Task: estimate the r2SCAN+U result for Ba3CoMn2O9 (C2/m).
Answer: bulk modulus B 120 GPa

Q: What does r2SCAN+rVV10 give for Rb2MnZr3S8 (R3m)?
A: The convex hull distance ΔE_hull is 14 meV/atom, the cohesive energy per atom is 5.08 eV per atom and the density is 3.22 g/cm3.